According to r2SCAN molecular dynamics, one impact of a neutral 8 eV He atom on bare W(100) surface (normal impact, in-plane distance from the aim point 0.90 Å for outermost-layer W and 1.31 Å for W at depth 1.5 Å, sample at 0 K, depths referenced to the topmost host atom, negative outward) (remark: one trajectory, not a mean) has an E_kin of the projectile at 19.8 fs of 5.07 eV, an E_kin of the projectile at 23.9 fs of 6.06 eV, an E_kin of the projectile at 31.1 fs of 7.11 eV, an E_kin of the projectile at 38.1 fs of 7.33 eV, an E_kin of the projectile at 44.9 fs of 7.53 eV and an E_kin of the projectile at 51.8 fs of 7.60 eV.
According to r2SCAN molecular dynamics, one impact of a neutral 5 eV H atom on Si(100)-(2×1) surface with all dimers doubly occupied by Br (one per dimer atom) (incident along the normal, aimed at a point 0.1 Å from the highest Si atom, on a line that passes 0.77 Å from Br 2.1 Å above the top and 0.10 Å from Si at the top, slab at 0 K, depths below the host's highest atom, negative above it) (remark: the total energy wasn't well conserved; one trajectory, not a mean) has an E_kin of the projectile at 143.3 fs of 1.60 eV.